{"compound": "HNO3 adsorbed on α-cristobalite SiO2(101) with 4.9 single silanols per nm²", "system": "coverage 0.61 per nm², intact", "method": "r²SCAN+rVV10", "shortest hydrogen bond (O-H···O), adsorbate H to acceptor [Å]": 1.60, "largest change in d(O–H) from the free to the adsorbed molecule [Å]": 0.040, "largest change in d(N–O) from the free to the adsorbed molecule [Å]": -0.038}